{"compound": "GaB5N3P3", "space_group": "#187", "system": "under 1 GPa", "method": "rev-vdW-DF2", "volumetric change [%]": -3.236}
{"compound": "2H-tantalum(IV) sulfide", "system": "under 1.5 GPa", "method": "PBE+D3(BJ)", "volumetric change [%]": -2.808}
{"compound": "FeBN2", "space_group": "#164", "system": "under 4 GPa", "method": "rev-vdW-DF2", "volumetric change [%]": -7.043}
{"compound": "Rh-Ni-Ag-Al compound Rh2NiAgAl12", "space_group": "#139", "system": "under 4 GPa", "method": "DFT-PBEsol", "volumetric change [%]": -3.240}